First-principles data

gaseous Ru(Me-amd)(CO)⁺, triplet, cation of: carbonyl(N,N'-dimethylacetamidinato)ruthenium by ωB97M-V//ωB97X-D3(BJ) => Eel(S = 0) − Eel(S = 1) 0.15 eV
gaseous TaBr, name: tantalum monobromide by B2GP-PLYP-D3(BJ)//ωB97X-D3(BJ) (remark: the singlet is spin-contaminated, so the true gap is probably about twice this; a ground state's spin is unsure; spin-contaminated) => Eel(S = 0) − Eel(S = 1) 0.26 eV
gaseous IrOCl4⁻, triplet, anion of: tetrachlorooxoiridium by B2GP-PLYP-D3(BJ)//ωB97X-D3(BJ) (remark: the singlet is spin-contaminated, so the true gap is probably about twice this) => Eel(S = 0) − Eel(S = 1) 0.24 eV
gaseous V(O)H, name: hydridooxovanadium by PBE0-D3(BJ)//ωB97X-D3(BJ) (remark: the singlet is spin-contaminated, so the true gap is probably about twice this) => Eel(S = 0) − Eel(S = 1) 0.35 eV